Simulation summary

ordered AlSe0.5S0.5 in P63mc; PBE+D3(BJ); volume: 22.9 Å3/atom
3R-molybdenum diselenide, two-dimensional structure, 1L; DFT (LDA); conduction band minimum below the vacuum level: 4.21 eV
Sc2ZnO4 spinel; rigid-ion Morse (force field); polycrystalline longitudinal elastic wave velocity vl: 7.821 km/s; transverse acoustic velocity vT in polycrystalline form: 4.154 km/s; Debye temperature from elastic wave velocities: 606.3 K
Sb4S3Se3 in Pmc21, sheet, 1 layer; PBE+D3(BJ); mean distance to the closest neighbouring atom: 2.572 Å; thickness between the outermost atoms: 6.779 Å; a: 3.895 Å; b-axis length: 9.334 Å
PtSeTe in Cm, Bi-on-Te substitution (Bi_Te) (site 1 of 3), 1 out of 9; DFT (r2SCAN); DOS within ~0.4 eV of EF: 0.301 states/eV per atom
InAs in Imm2, under +2.25% of biaxial strain in the (110) plane; DFT-PBEsol; calculated HOMO-LUMO gap: 0.000 eV
yttrium antimonide in F-43m; DFT (r2SCAN); a: 6.940 Å
HfTiN in Cmmm, Na-on-Hf substitution (Na_Hf), 1 out of 8; PET-OMat-S (machine-learned potential); substitutional energy: 3.43 eV
TaWS3Se in P3m1, As-on-Se substitution (As_Se), 1 out of 4; r²SCAN+rVV10 (remark: doubtful: it includes the strain energy of another functional's geometry); substitutional energy: 1.65 eV
NaLiAl2Se4 in C2221, (110) surface, 13.2 Å film; DFT-PBEsol; surface energy per unit area: 0.30 J/m2
InGaAl2N4 in Pm, neutral Al antisite on the Ga site (Al_Ga), pure-element reservoirs, 32-atom supercell; DFT-PBE; defect formation energy: -1.85 eV
ordered In0.8Ga0.2P in R3m; DFT-PBEsol; transverse acoustic velocity vT in polycrystalline form: 2.720 km/s; Debye temperature from elastic wave velocities: 311.6 K
rock-salt barium selenide (001) surface in Fm-3m, 9.8 Å thin film; HSE06@PBE; ionization energy: 4.82 eV; vs measured: BaSe (cubic, Fm-3m): ionisation energy = 4.7 eV (298 K, photoelectric threshold)
Ca3Hg2 in P4/mbm; DFT-PBEsol; a: 8.367 Å; lattice parameter c: 4.167 Å; volumetric mass density: 5.936 g/cm³; mean distance to the closest neighbouring atom: 3.202 Å; minimum interatomic distance: 3.192 Å; vs measured: a = 8.476, c = 4.197 Å (U3Si2 type)
tantalum nitride (10-10) surface in P63/mmc, 7.5 Å thin film; DFT-PBEsol; DOS within ~0.2 eV of EF: 0.458 states/eV per atom
Ga4Al2As5Sb in P3m1, Ge substituting for As (site 2 of 5), 1 in 15; DFT-PBEsol (remark: doubtful: it includes the strain energy of another functional's geometry); substitutional energy: 1.29 eV
SrBi3 in Pm-3m, (111) surface, 14.4 Å film; vdW-DF-cx; work function Φ: 3.55 eV
Hf2TiVO8 in P-1; HSE06+D3(BJ)-ATM; largest single-site spin moment (m_max): 0.802 μB
Ga4AlP2As3 in R3m; PET-OMat-S (machine-learned potential); volume: 22.6 Å3/atom
RbLiO in P63/mmc; r²SCAN+rVV10; calculated band gap Eg: 3.31 eV
ordered Ga0.8Al0.2As in Cm; SevenNet-0+D3(BJ) (machine-learned potential); G_VRH: 27.74 GPa; Young's modulus (Voigt–Reuss–Hill average): 73.04 GPa; C11: 107.7 GPa; C12: 48.29 GPa; C13: 43.35 GPa; C33: 111.7 GPa
W2Mo2SSe7 in P3m1, Nb-on-W substitution (Nb_W) (site 2 of 2), 1 out of 6; PBE+D3(BJ); substitutional energy: -0.80 eV
HfSnZr2S8 in P2/m; r²SCAN+rVV10; volume: 22.9 Å3/atom
NaSc2AgO4 in C2/m; DFT-PBEsol; volume: 12.0 Å3/atom